DFT results

Task: estimate the rev-vdW-DF2 result for Sc(MeCp)3 adsorbed on Al/Sc-terminated Al3Sc(111) precovered with 15.3 Al per nm² (2.03 nm² cell) (remark: the surface itself rearranges).
Answer: shortest bond from adsorbate C to surface Al 2.22 Å, longest Sc-C bond length within the adsorbate 2.50 Å and longest C-C bond length within the adsorbate 1.50 Å

Q: What does rev-vdW-DF2 give for CH₃CH₂CH adspecies on the Al termination of Ni₂Al₃(10-11)?
A: The shortest bond from adsorbate C to surface Al is 2.04 Å, the longest C-H bond length within the adsorbate is 1.11 Å and the longest C-C bond length within the adsorbate is 1.53 Å.

Task: estimate the rev-vdW-DF2 result for CH₃CCHC(CH₃)O adsorbed on the Al/Cu-terminated (101) surface of θ-CuAl₂ (remark: the surface itself rearranges).
Answer: shortest bond from adsorbate C to surface Al 1.98 Å, shortest bond from adsorbate C to surface Cu 2.19 Å, shortest bond from adsorbate O to surface Al 1.87 Å, longest C-C bond length within the adsorbate 1.52 Å and C-O bond length within the adsorbate 1.50 Å

Q: What does rev-vdW-DF2 give for CH adspecies on the Al termination of NiAl(100)?
A: The shortest bond from adsorbate C to surface Al is 2.15 Å and the C-H bond length within the adsorbate is 1.11 Å.